Computed values

- CaYPt2(110) (space group P4/mmm), thickness t = 7.3 Å: r2SCAN+SOC (remark: doubtful) D(E) averaged from about 0.2 eV below to about 0.2 eV above EF 0.545 states/eV per atom
- MgMn5O8 (space group I-4m2), molybdenum substituting for manganese (site 1 of 2), 1-in-10 replacement: LDA (remark: not the ground state; doubtful: it includes the strain energy of another functional's geometry) substitutional energy 1.37 eV